crystal	theory	ΔV (doped − undoped) [Å3]	energy left over after taking out the dopant atom [eV]	unrecovered volume change after removing the dopant (magnitude) [Å3]
a-Ti0.33(Si,Ge)0.67/Si0.5Ge0.5 contact sample no. 2 with B_Ge at film site no. 4 (4 Ti + 3 Si coordination)	DFT-r2SCAN	-6.39	-8e-05	0.061
substitutional Ga on Ge site 4, coordinated by 2 Ti, 1 Ge and 2 Si, in atomic layer 1 of the Si0.5Ge0.5/amorphous Ti0.33(Si,Ge)0.67 interface (sample 4)	DFT-r2SCAN	-0.144	0.00099	0.24
Ga-doped a-Ti0.50Si0.50/Si contact (sample 6, dopant on Si site 1 in plane 4, with 4 Si neighbors)	DFT-r2SCAN	1.47	0.00013	0.15
arsenic dopant replacing silicon at film site 1, next to 1 Ti and 3 Si atoms, in sample 4 of an amorphous Ti0.50Si0.50 contact to silicon	DFT-r2SCAN	2.05	-3e-05	0.060
phosphorus impurity occupying germanium site 4 in plane 4, surrounded by 1 Ge and 3 Si, at an amorphous Ti0.33(Si,Ge)0.67 contact on Si0.5Ge0.5 (sample 2)	DFT-r2SCAN	-1.68	0.00012	0.024
Sb for Si in plane 5 (site 1, with 1 Ge and 3 Si as neighbours) at a contact of amorphous Ti0.50(Si,Ge)0.50 on Si0.5Ge0.5, wide sample 2	DFT-r2SCAN	8.45	0.00062	0.032